Calculated properties

1. Ca3Mg4Ge4 [Immm]: r2SCAN intensity reflection coefficient at 450 nm 62 %, intensity reflection coefficient at 550 nm 53 %, intensity reflection coefficient at 633 nm 50 %, intensity reflection coefficient at 650 nm 49 %
2. NiCuGaAl [F-43m]: r2SCAN intensity reflection coefficient at 450 nm 61 %, intensity reflection coefficient at 550 nm 59 %, intensity reflection coefficient at 633 nm 56 %, intensity reflection coefficient at 650 nm 55 %
3. L12 NbRu3 [Pm-3m]: r2SCAN intensity reflection coefficient at 450 nm 72 %, intensity reflection coefficient at 550 nm 59 %, intensity reflection coefficient at 633 nm 58 %, intensity reflection coefficient at 650 nm 60 %
4. ZrNiCu [I4mm]: r2SCAN intensity reflection coefficient at 450 nm 47 %, intensity reflection coefficient at 550 nm 51 %, intensity reflection coefficient at 633 nm 51 %, intensity reflection coefficient at 650 nm 49 %
5. CrFeRu2 [P4/mmm]: r2SCAN intensity reflection coefficient at 450 nm 68 %, intensity reflection coefficient at 550 nm 65 %, intensity reflection coefficient at 633 nm 64 %, intensity reflection coefficient at 650 nm 64 %
6. Ba2Sc2Sn2O [I4/mmm]: r2SCAN intensity reflection coefficient at 450 nm 37 %, intensity reflection coefficient at 550 nm 41 %, intensity reflection coefficient at 633 nm 36 %, intensity reflection coefficient at 650 nm 38 %
7. HfCrGe [I4/mmm]: r2SCAN intensity reflection coefficient at 450 nm 46 %, intensity reflection coefficient at 550 nm 49 %, intensity reflection coefficient at 633 nm 54 %, intensity reflection coefficient at 650 nm 54 %
8. BaIn2GaSn [Imm2]: r2SCAN intensity reflection coefficient at 450 nm 62 %, intensity reflection coefficient at 550 nm 59 %, intensity reflection coefficient at 633 nm 58 %, intensity reflection coefficient at 650 nm 57 %
9. Pd8AuBi2 [Imm2]: r2SCAN intensity reflection coefficient at 450 nm 54 %, intensity reflection coefficient at 550 nm 59 %, intensity reflection coefficient at 633 nm 62 %, intensity reflection coefficient at 650 nm 62 %
10. Hf3ZrGe2 [Fmm2]: r2SCAN intensity reflection coefficient at 450 nm 45 %, intensity reflection coefficient at 550 nm 45 %, intensity reflection coefficient at 633 nm 47 %, intensity reflection coefficient at 650 nm 48 %
11. CaY6Te8 [Fm-3m]: r2SCAN+rVV10 intensity reflection coefficient at 450 nm 29 %, intensity reflection coefficient at 550 nm 16 %, intensity reflection coefficient at 633 nm 10 %, intensity reflection coefficient at 650 nm 10 %
12. TiCoGa [P-62m]: r2SCAN intensity reflection coefficient at 450 nm 58 %, intensity reflection coefficient at 550 nm 58 %, intensity reflection coefficient at 633 nm 58 %, intensity reflection coefficient at 650 nm 58 %
13. In3S4 [Fd-3m]: r2SCAN intensity reflection coefficient at 450 nm 22 %, intensity reflection coefficient at 550 nm 16 %, intensity reflection coefficient at 633 nm 10 %, intensity reflection coefficient at 650 nm 9 %
14. Ba2Au4In3Sb [P-4m2]: r2SCAN intensity reflection coefficient at 450 nm 55 %, intensity reflection coefficient at 550 nm 62 %, intensity reflection coefficient at 633 nm 64 %, intensity reflection coefficient at 650 nm 64 %
15. La4OsRhCl2 [P2/m]: r2SCAN+rVV10 intensity reflection coefficient at 450 nm 37 %, intensity reflection coefficient at 550 nm 35 %, intensity reflection coefficient at 633 nm 37 %, intensity reflection coefficient at 650 nm 37 %
16. Ca2RhIn3 [P6_3/mmc]: r2SCAN intensity reflection coefficient at 450 nm 58 %, intensity reflection coefficient at 550 nm 55 %, intensity reflection coefficient at 633 nm 60 %, intensity reflection coefficient at 650 nm 60 %
17. GaSn2 [C2/m]: r2SCAN intensity reflection coefficient at 450 nm 84 %, intensity reflection coefficient at 550 nm 83 %, intensity reflection coefficient at 633 nm 81 %, intensity reflection coefficient at 650 nm 81 %
18. CaGa2Ge [Pnma]: r2SCAN intensity reflection coefficient at 450 nm 57 %, intensity reflection coefficient at 550 nm 62 %, intensity reflection coefficient at 633 nm 62 %, intensity reflection coefficient at 650 nm 62 %
19. ScPd2Si3 [C2/m]: r2SCAN intensity reflection coefficient at 450 nm 46 %, intensity reflection coefficient at 550 nm 49 %, intensity reflection coefficient at 633 nm 51 %, intensity reflection coefficient at 650 nm 51 %
20. MgNiIr [Imma]: r2SCAN intensity reflection coefficient at 450 nm 63 %, intensity reflection coefficient at 550 nm 68 %, intensity reflection coefficient at 633 nm 68 %, intensity reflection coefficient at 650 nm 68 %
21. BaRh4Sb12 [Im-3]: r2SCAN+rVV10 intensity reflection coefficient at 450 nm 58 %, intensity reflection coefficient at 550 nm 54 %, intensity reflection coefficient at 633 nm 55 %, intensity reflection coefficient at 650 nm 55 %
22. EuPdCuP2 [I-4m2]: r2SCAN intensity reflection coefficient at 450 nm 39 %, intensity reflection coefficient at 550 nm 41 %, intensity reflection coefficient at 633 nm 43 %, intensity reflection coefficient at 650 nm 44 %
23. La8IrAg2 [C2/m]: r2SCAN intensity reflection coefficient at 450 nm 58 %, intensity reflection coefficient at 550 nm 65 %, intensity reflection coefficient at 633 nm 67 %, intensity reflection coefficient at 650 nm 67 %
24. YCo2Al [Pmma]: r2SCAN intensity reflection coefficient at 450 nm 56 %, intensity reflection coefficient at 550 nm 52 %, intensity reflection coefficient at 633 nm 56 %, intensity reflection coefficient at 650 nm 56 %